First-principles data

Within optB88-vdW//r2SCAN+rVV10, the reaction O-H* + Mo(PhEt)2 → O-Mo(PhEt)(PhEt·H)* (Mo(PhEt)2 = bis(ethylbenzene)molybdenum) on amorphous HfO2 with 6.7 OH per nm² (1.19 nm² cell) (remark: r2SCAN+rVV10 missed its lab check on barriers; a lower path may exist; crowded by its periodic images; one patch of a glass that a learned potential made) is found to have a barrier height measured from the adsorbed state of 1.51 eV and a transition-state level, with the zero of energy at the separated reactants of -0.01 eV.

The reaction O-H* + RuCp2 → O-Ru(C5H5)* + CpH (RuCp2 = bis(cyclopentadienyl)ruthenium) on OH-terminated 4H-SiC(0001) (one OH per surface Si atom) (surface cell area 0.98 nm²) was studied in optB88-vdW//r2SCAN+rVV10 (remark: r2SCAN+rVV10 missed its lab check on barriers; a lower path may exist; on the hexagonally stacked one of this polytype's two terraces), where its barrier height measured from the adsorbed state equals 2.71 eV and its transition-state level, with the zero of energy at the separated reactants equals 2.05 eV.

The reaction MoF4(μ-O)* + H2 → MoHF3(μ-O)* + HF on Si(100)-(2×1), with one H on each dimer atom, carrying the product of MoOF4 → MoOF4* (with new covalent bonds, with further changes of bonds) (1.18 nm² cell) was studied in rev-vdW-DF2//r2SCAN+rVV10 (remark: not checked against measurements; a higher saddle may lie on the way; other bonds change too; the precursor's own reaction is doubtful; the saddle may be that of another motion), where its barrier height measured from the adsorbed state equals 0.79 eV, its transition-state level, with the zero of energy at the separated reactants equals 0.74 eV and its largest barrier from a minimum on the path itself equals 1.24 eV.

Within r2SCAN+rVV10, the reaction ZrCp(NMe2)3 → Zr(C5H5)(NMe2)2* + NMe2* (ZrCp(NMe2)3 = (cyclopentadienyl)tris(dimethylamido)zirconium) on TiN (100), bare (surface cell area 1.16 nm²) (remark: this method missed its lab check on barriers; a higher saddle may lie on the way; a structure isn't fully relaxed; crowded by its periodic images) is found to have a barrier height measured from the adsorbed state of 0.81 eV and a transition-state level, with the zero of energy at the separated reactants of -1.64 eV.

The reaction MoF5* + H2 → MoHF4* + HF on copper native-oxide model Cu2O(100) (5.6 bridging OH nm⁻²) with the O-MoF5* formed by O-H* + MoF6 → O-MoF5* + HF (surface cell area 1.43 nm²) was studied in optB88-vdW//r2SCAN+rVV10 (remark: not checked against measurements; a lower path may exist; a spin crossing wasn't calculated; the precursor's own reaction is doubtful; the saddle covers only part of the step), where its barrier height measured from the adsorbed state equals 1.28 eV and its transition-state level, with the zero of energy at the separated reactants equals 1.21 eV.

Within HSE06-D3(BJ)//r2SCAN+rVV10, the reaction MoCl5 → MoCl4* + Cl* at a full inhibitor layer of acetic acid (bound by AcOH + OH* → C2H3O2* + H2O; 4.1 per nm²), less one molecule per cell, on amorphous MoO3 with 4.1 OH/nm² (model of the native oxide on Mo) (surface cell area 1.46 nm²) (remark: not checked against measurements; from a constrained structure, not a true saddle; its electronic state is in doubt; may be too low, as electrons probably enter the slab's coarsely sampled conduction band; one patch of a glass that a learned potential made; the reference layer relaxed to a lower form) is found to have a barrier height measured from the adsorbed state of 0.36 eV.

Within r2SCAN+rVV10, the reaction Hf(OtBu)4 → Hf(OtBu)3* + OtBu* (Hf(OtBu)4 = tetrakis(tert-butoxo)hafnium) at a full inhibitor layer of (dimethylamino)trimethylsilane (bound by SiMe3(NMe2) → SiC5H14N* + ½ H2; 1.9 per nm²) on bare Ru(0001) (1.57 nm² cell) (remark: not checked against measurements; from a constrained structure, not a true saddle; the inhibitors move aside, over an unknown barrier) is found to have a barrier height measured from the adsorbed state of 3.31 eV.

Within r2SCAN+rVV10, the reaction MoOCl4 → MoCl4* + O* on TiC (100), bare (surface cell area 1.21 nm²) (remark: this method missed its lab check on barriers) is found to have a barrier height measured from the adsorbed state of 1.76 eV and a transition-state level, with the zero of energy at the separated reactants of -2.10 eV.

The reaction Ru(acac)3 → C15H20O6Ru* + H* (by C-H scission; Ru(acac)3 = tris(acetylacetonato)ruthenium) on clean tungsten (110) surface (surface cell area 1.48 nm²) was studied in RPBE//r2SCAN+rVV10 (remark: r2SCAN+rVV10 missed its lab check on barriers; a lower path may exist; crowded by its periodic images; the adsorbed molecule has a nearly broken bond), where its barrier height measured from the adsorbed state equals 1.51 eV.

The reaction Si3H8 → SiH(SiH3)2* + H* on clean p(2×2)-reconstructed Si0.5Ge0.5(100) surface with asymmetric dimers (surface cell area 1.22 nm²) was studied in HSE06-D3(BJ)//r2SCAN+rVV10 (remark: r2SCAN+rVV10 missed its lab check on barriers; a lower path may exist; one random arrangement of the alloy), where its barrier height measured from the adsorbed state equals 0.29 eV and its transition-state level, with the zero of energy at the separated reactants equals -0.72 eV.

The reaction O-H* + Ru(cymene)(chd) → O-Ru(cymene)(chd·H)* (Ru(cymene)(chd) = (1,3-cyclohexadiene)(p-cymene)ruthenium) on wz-CoO(0001) with 5.7 bridging OH nm⁻², as a model of the native oxide on cobalt (surface cell area 1.40 nm²) was studied in rev-vdW-DF2//r2SCAN+rVV10 (remark: r2SCAN+rVV10 missed its lab check on barriers; a lower path may exist; this method nearly closes the oxide's gap), where its barrier height measured from the adsorbed state equals 0.97 eV and its transition-state level, with the zero of energy at the separated reactants equals 0.02 eV.

Within HSE06-D3(BJ)//r2SCAN+rVV10, the reaction C6H15Si* + H2O → C6H16OSi + H* at a full inhibitor layer of butyl(dimethylamino)dimethylsilane (bound by SiMe2(nBu)(NMe2) + H* → SiC6H15* + C2H7N; 2.1 per nm²) on amorphous SiO2 with 4.1 OH/nm² (surface cell area 1.45 nm²) (remark: r2SCAN+rVV10 missed its lab check on layers' densities and losses; a higher saddle may lie on the way; one patch of a glass that a learned potential made; the slab has a lower form) is found to have a barrier height measured from the adsorbed state of 1.45 eV and a transition-state level, with the zero of energy at the separated reactants of 1.04 eV.

Within RPBE//r2SCAN+rVV10, the reaction MoCl5 → MoCl4* + Cl* on clean copper (100) surface (surface cell area 1.01 nm²) (remark: r2SCAN+rVV10 missed its lab check on barriers; the saddle may be that of another motion) is found to have a barrier height measured from the adsorbed state of 0.22 eV and a transition-state level, with the zero of energy at the separated reactants of -1.30 eV.

Within HSE06-D3(BJ)//r2SCAN+rVV10, the reaction O-H* + Ru(EtCp)2 → O-Ru(EtCp)* + EtCpH (Ru(EtCp)2 = bis(ethylcyclopentadienyl)ruthenium) on hydroxylated rutile SnO2(110) with terminal and bridging OH at 4.7 and 4.7 per nm² respectively (surface cell area 1.29 nm²) (remark: r2SCAN+rVV10 missed its lab check on barriers; an electron probably moves on adsorption; sensitive to the slab's thickness) is found to have a barrier height measured from the adsorbed state of 2.49 eV.

Within optB88-vdW//r2SCAN+rVV10, the reaction Ru(chd)(CO)3 → Ru(CO)3* + chd* (Ru(chd)(CO)3 = tricarbonyl(1,3-cyclohexadiene)ruthenium) on disordered RuO2 layer on Ru(0001), with 3.8 OH per nm² (a model of ruthenium's native oxide) (1.57 nm² cell) (remark: r2SCAN+rVV10 missed its lab check on barriers; a lower, reacted state exists; its electronic state is in doubt; one patch of a glass that a learned potential made; the saddle may be that of another motion) is found to have a barrier height measured from the adsorbed state of 1.50 eV.

The reaction RuEt(CO)2* + H2 → RuH(CO)2* + C2H6 on amorphous Al2O3 with 7.2 OH per nm², carrying the product of O-H* + RuCpEt(CO)2 → O-RuEt(CO)2* + CpH (surface cell area 1.11 nm²) was studied in ωB97M-V//r2SCAN+rVV10 (remark: not checked against measurements; a higher saddle may lie on the way; one patch of a glass that a learned potential made; the precursor's own reaction is doubtful; the slab has a lower form), where its barrier height measured from the adsorbed state equals 0.44 eV and its transition-state level, with the zero of energy at the separated reactants equals 0.37 eV.

The reaction Ru(EtCp)(dmpd) → Ru(EtCp)* + dmpd* (Ru(EtCp)(dmpd) = (2,4-dimethylpentadienyl)(ethylcyclopentadienyl)ruthenium) on bare Pt(111) (1.07 nm² cell) was studied in optB88-vdW//r2SCAN+rVV10 (remark: r2SCAN+rVV10 missed its lab check on barriers; a higher saddle may lie on the way; crowded by its periodic images; its electronic state is in doubt; the adsorbed molecule has a nearly broken bond; the saddle may be that of another motion), where its barrier height measured from the adsorbed state equals 1.16 eV.

Within rev-vdW-DF2//r2SCAN+rVV10, the reaction C2H5O* + H2O → EtOH + OH* at a full inhibitor layer of ethanol (bound by EtOH → C2H5O* + ½ H2; 5.4 per nm²) on clean cobalt (0001) surface (surface cell area 1.47 nm²) (remark: r2SCAN+rVV10 missed its lab check on layers' densities and losses; includes a rearrangement of the surface; the top comes before the co-reactant splits) is found to have a barrier height measured from the adsorbed state of 0.18 eV.

Within optB88-vdW//r2SCAN+rVV10, the reaction MoCl5 → MoCl4* + Cl* at a full inhibitor layer of butanethiol (bound by BuSH → C4H9S* + H*; 3.6 per nm²) on clean CoSi2(111) surface with Si-Co-Si trilayer termination (surface cell area 1.10 nm²) (remark: not checked against measurements; from a constrained structure, not a true saddle; the adsorbed precursor is ionized, so this holds only at about one per cell) is found to have a barrier height measured from the adsorbed state of 0.34 eV.

Within optB88-vdW//r2SCAN+rVV10, the reaction Ru(dmbd)(CO)3 → RuC9H10O3* (in which its C bonds to the surface's N; Ru(dmbd)(CO)3 = tricarbonyl(2,3-dimethylbutadiene)ruthenium) on bare c-TaN(100) (distorted) (surface cell area 1.54 nm²) (remark: r2SCAN+rVV10 missed its lab check on barriers; a structure isn't fully relaxed; includes a rearrangement of the surface; its electronic state is in doubt; the adsorbed molecule has a nearly broken bond; the ideal slab's distortion is peculiar to this cell) is found to have a barrier height measured from the adsorbed state of 1.47 eV.

Within r2SCAN+rVV10, the reaction Ru(chd)(CO)3 → Ru(chd)(CO)2* + CO (Ru(chd)(CO)3 = tricarbonyl(1,3-cyclohexadiene)ruthenium) on amorphous WO3 with 4.1 OH per nm² (a model of tungsten's native oxide) (1.46 nm² cell) (remark: this method missed its lab check on barriers; a lower path may exist; one patch of a glass that a learned potential made) is found to have a barrier height measured from the adsorbed state of 1.76 eV and a transition-state level, with the zero of energy at the separated reactants of 0.96 eV.

Within r2SCAN+rVV10, the reaction Ru(acac)2(CO)* + H2 → RuH(acac)(CO)* + Hacac on amorphous TiO2 with 4.1 OH per nm², carrying the product of Ru(acac)2(CO)2 → Ru(acac)2(CO)* + CO (surface cell area 1.46 nm²) (remark: not checked against measurements; one patch of a glass that a learned potential made) is found to have a barrier height measured from the adsorbed state of 0.88 eV, a transition-state level, with the zero of energy at the separated reactants of 0.79 eV, an E(adsorbed products) − E(separated reactants) of 0.75 eV, a reaction energy between isolated reactants and isolated products of 1.32 eV and a byproduct desorption energy, E_des of 0.56 eV.

Within HSE06-D3(BJ)//r2SCAN+rVV10, the reaction Co(C5H5)* + H2 → CoH(C5H5)* + H* (with that H on an atom that held the fragment) on amorphous Si3N4 with 4.3 NH2 and 4.3 NH per nm², carrying the product of N-H* + CoCp2 → N-Co(C5H5)* + CpH (surface cell area 1.16 nm²) (remark: not checked against measurements; a bond of the adsorbed molecule is much longer than in the gas; includes a rearrangement of the surface; its edge-sharing tetrahedra may be unusually reactive; one patch of a glass that a learned potential made; the precursor's own reaction is doubtful; the reference surface relaxed to a lower form; the slab has a lower form) is found to have a barrier height measured from the adsorbed state of 0.67 eV.

The reaction Hf(MeCp)2Me2 → Hf(MeCp)2Me* + Me* (Hf(MeCp)2Me2 = dimethylbis(methylcyclopentadienyl)hafnium) on clean molybdenum (110) surface (surface cell area 1.12 nm²) was studied in optB88-vdW//r2SCAN+rVV10 (remark: r2SCAN+rVV10 missed its lab check on barriers; from a constrained structure, not a true saddle; the adsorbed molecule has a nearly broken bond), where its barrier height measured from the adsorbed state equals 0.61 eV.

The reaction MoF6 → MoF5* + F* on clean iridium (111) surface (surface cell area 1.02 nm²) was studied in r2SCAN+rVV10 (remark: this method missed its lab check on barriers; a higher saddle may lie on the way; the adsorbed molecule has a nearly broken bond; the saddle may be that of another motion), where its barrier height measured from the adsorbed state equals 0.21 eV.

The reaction PCl3 → PCl2* + Cl* on Ge(100)-(2×1):H with one H per dimer atom (surface cell area 1.28 nm²) was studied in rev-vdW-DF2//r2SCAN+rVV10 (remark: r2SCAN+rVV10 missed its lab check on barriers; a structure isn't fully relaxed; an approximate top, which may be no true saddle; other bonds change too; the saddle may be that of another motion), where its barrier height measured from the adsorbed state equals 1.24 eV and its transition-state level, with the zero of energy at the separated reactants equals 0.95 eV.

The reaction Ru(dmbd)(CO)3 → RuC9H10O3* (in which its C bonds to the surface's O; Ru(dmbd)(CO)3 = tricarbonyl(2,3-dimethylbutadiene)ruthenium) on amorphous InGaZnO4 with 6.9 OH/nm² (surface cell area 1.16 nm²) was studied in HSE06-D3(BJ)//r2SCAN+rVV10 (remark: r2SCAN+rVV10 missed its lab check on barriers; one patch of a glass that a learned potential made; the slab has a lower form), where its barrier height measured from the adsorbed state equals 0.99 eV and its transition-state level, with the zero of energy at the separated reactants equals 0.03 eV.